At the ωB97M-V//ωB97X-D3(BJ) level, the gas-phase dissociation nPrCOOH⁺ (rearranged) → CH3CH2CHC(O)OH⁺ (rearranged) + H (parent molecule: butyric acid) (remark: not checked against measurements) shows a D(0 K) of 1.25 eV. At the rev-vdW-DF2//r²SCAN+rVV10 level, the reaction Cl* + H* → HCl(g) (recombinative desorption) at neighbouring atoms of two dimers in one row (Ge-Cl and Ge-H) on otherwise hydrogen-terminated germanium (001)-2×1 surface in which the first atom shares its dimer with one tin atom (in-plane supercell area 2.56 nm²) (remark: r2SCAN+rVV10 missed its lab check on barriers; no saddle was found) shows a reaction barrier of 1.85 eV. According to ωB97X-D3(BJ), gaseous SbH2(NMe2)⁺ (doublet, cation of: (dimethylamido)dihydridoantimony) has a Sb Hirshfeld charge of 0.53 e, a Hirshfeld charge per terminal H on the central Sb atom of -0.01 e, a net charge on the dimethylamino ligand from Hirshfeld population analysis of 0.48 e, a Hirshfeld spin density on Sb of 0.06, a Hirshfeld Nα − Nβ for each terminal H on the central Sb of 0.02 and a Hirshfeld spin population on the dimethylamido ligand of 0.90. According to PBE0-D3(BJ) on r²SCAN+rVV10 geometries, the reaction Si-CH3 + H2 → Si-H + CH4 of one molecule with one Si-CH3 bond in hydrogenated amorphous silicon carbonitride (a-SiCN:H, 39 at.% H, Si36N22C28H54 cell) (one typical bond, r = 1.87 Å, θ(Si–C–X) = 107°/111°/115°, nearest neighbors of attacked Si: 2 N and 2 C, of leaving C: 3 H and 1 Si) (remark: barely checked against measurements; the glass is a bond-switching model; other bonds change too; probably about 0.2 eV too low, to judge by coupled cluster on molecules) has a ΔE‡ (relative to the separated gas molecule and glass) of 2.80 eV and an activation energy relative to the molecule's lowest-energy state next to the bond of 2.94 eV. According to optB88-vdW//r²SCAN+rVV10, the reaction Ru(tmm)(CO)3 → Ru(tmm)(CO)2* + CO (Ru(tmm)(CO)3 = tricarbonyl(trimethylenemethane)ruthenium) at a full inhibitor layer of HCOOH (bound by HCOOH + OH* → CHO2* + H2O; 4.1 per nm²) on OH-terminated amorphous SiO2 (4.1 OH nm⁻²) (in-plane cell area 1.45 nm²) (remark: not checked against measurements; an unconfirmed saddle; one patch of a glass that a learned potential made; the slab has a lower form) has an ETS relative to the separated reactants of 1.00 eV, an energy barrier with respect to the adsorbed state of 1.69 eV and a transition-state destabilization by the inhibitor (positive if raised), inhibited minus uninhibited surface at their respective best sites of 0.29 eV. According to r²SCAN+rVV10, one vanadium atom on an unsupported 1H-MoS2 monolayer with two neighbouring sulfur vacancies on the upper side (at the transition state for crossing the sheet) has a vertical displacement from the sheet midplane, upward positive of 0.56 Å, an atoms-in-molecules (AIM) charge on V of 0.89 e, a m_Hirshfeld(V) of 0.07 μ_B, a M_tot of 1 μ_B, a d_min(V–Mo) of 2.15 Å and a d_min(V–S) of 2.36 Å. According to PBE0-D3(BJ) on r²SCAN+rVV10 geometries, the reaction Si-CH3 + H2 → Si-H + CH4 of one molecule with one Si-CH3 bond in porous methylated silica glass (SiCOH) containing two CH3 groups per three Si (modeled by Si27C18O45H54) (arithmetic mean across 3 typical bonds) (remark: barely checked against measurements; the glass is a bond-switching model; probably about 0.2 eV too low, to judge by coupled cluster on molecules) has a ΔE‡ (relative to the separated gas molecule and glass) of 2.99 eV and an activation energy relative to the molecule's lowest-energy state next to the bond of 3.08 eV. At the rev-vdW-DF2 on r²SCAN+rVV10 geometries level, one HCl molecule in a-SiO2 (1 OH per 6 Si, Si36O75H6 supercell) (closest guest–host pair H···O at 2.29 Å, in one cell's bottleneck centred 2.42 Å from the nearest atom of the glass without the guest) (remark: not checked against measurements; the glass is a bond-switching model; a lower path may be missing) shows an activation energy of permeability (peak of the lowest-barrier path across the glass, gas-phase reference) of 0.44 eV and a migration barrier from the lowest-energy site to the highest saddle point on the most favorable path through the glass of 0.98 eV.